First-principles data

Calculations on a (10-10)-oriented film of AlMg$_{3}$Y$_{3}$Zn$_{2}$ (~13 Å thick, indexed on the ordered crystal's axes, outermost Y replaced by La) with GGA-PBEsol yield an average nearest-neighbor distance of 2.870 Å, a vertical distance between the top and bottom atoms of 12.13 Å and a nearest-neighbor distance between a substituted site and the rest of the film of 3.060 Å.

Calculations on the (110) cubic Cu$_{2}$GaTi surface (Fm-3m, no. 225) (6.3 Å slab) with r²SCAN yield an average nearest-neighbor distance of 2.568 Å, a height difference between the highest and lowest nuclei in the film of 4.241 Å and a shortest interatomic distance of 2.546 Å.

Calculations on the (001) orthorhombic Ge$_{6}$TaV$_{2}$ surface (C222, no. 21) (6.6 Å slab) with r²SCAN yield an average nearest-neighbor distance of 2.627 Å, a height difference between the highest and lowest nuclei in the film of 4.763 Å and a shortest interatomic distance of 2.529 Å.

Calculations on the (010) orthorhombic Pd$_{3}$Pt$_{4}$ surface (Immm, no. 71) (9.8 Å slab) with r²SCAN yield an average nearest-neighbor distance of 2.731 Å, a height difference between the highest and lowest nuclei in the film of 7.874 Å and a shortest interatomic distance of 2.690 Å.

Calculations on the (11-20) rhombohedral OV surface (R-3m, no. 166) (5.3 Å slab) with r²SCAN (remark: doubtful) yield an average nearest-neighbor distance of 2.045 Å, a height difference between the highest and lowest nuclei in the film of 4.324 Å and a shortest interatomic distance of 2.026 Å.

Calculations on the (11-20) rhombohedral CuNiSiSr surface (R3m, no. 160) (4.0 Å slab) with r²SCAN yield an average nearest-neighbor distance of 2.429 Å, a height difference between the highest and lowest nuclei in the film of 2.227 Å and a shortest interatomic distance of 2.198 Å.

With r²SCAN, we obtain for the (110) monoclinic Hf$_{2}$N$_{5}$VZr$_{2}$ surface (C2/m, no. 12) (11.9 Å slab) (remark: doubtful) an average nearest-neighbor distance of 2.128 Å, a height difference between the highest and lowest nuclei in the film of 11.16 Å and a shortest interatomic distance of 1.965 Å.

Calculations on the (11-20) surface of Pb2SnSTe2 (P3m1) (6.6 Å film) with HSE yield an average nearest-neighbor distance of 2.791 Å, a height difference between the highest and lowest nuclei in the film of 4.658 Å and a shortest interatomic distance of 2.404 Å.

Calculations on the (001) cubic AsAuBi surface (P2$_{1}$3, no. 198) (9.8 Å slab) with r²SCAN yield an average nearest-neighbor distance of 2.631 Å, a height difference between the highest and lowest nuclei in the film of 8.150 Å and a shortest interatomic distance of 2.537 Å.

With GGA-PBEsol, we obtain for the (100) surface of EuC2 (I4/mmm) (7.6 Å film) an average nearest-neighbor distance of 1.714 Å, a height difference between the highest and lowest nuclei in the film of 5.856 Å and a shortest interatomic distance of 1.268 Å.

Calculations on the (100) tetragonal As$_{2}$BaLi$_{2}$ surface (I4/mmm, no. 139) (13.5 Å slab) with HSE yield an average nearest-neighbor distance of 2.683 Å, a height difference between the highest and lowest nuclei in the film of 12.28 Å and a shortest interatomic distance of 2.442 Å.

Calculations on the (100) surface of RhPt3 (I4/mmm) (5.8 Å film) with r²SCAN yield an average nearest-neighbor distance of 2.705 Å, a height difference between the highest and lowest nuclei in the film of 3.804 Å and a shortest interatomic distance of 2.695 Å.